Calculated properties

hafnium-doped InP (F-43m) with a dopant concentration of 6.1×10²⁰ atoms/cm³ (3.12% of the indium replaced) (without spin-orbit coupling, r2SCAN+rVV10 cell size and shape kept as before doping, periodically spaced neutral dopants) was studied in DFT (r2SCAN) (remark: not checked against measurements; dopant states pin the Fermi level, so the carrier count is an estimate), where its mean position of the majority-spin Hf d resonance in the conduction band with respect to the valence band top equals 1.72 eV, its bottom edge of the Hf d level (majority spin) in the CB relative to the VBM equals 1.63 eV, its majority-spin Hf d band top in the conduction band, referenced to the valence band maximum equals 1.84 eV, its occupation of the majority-spin Hf d level in the conduction band equals 43 % and its Hf character of the majority spin Hf d-derived conduction-band level equals 53 %.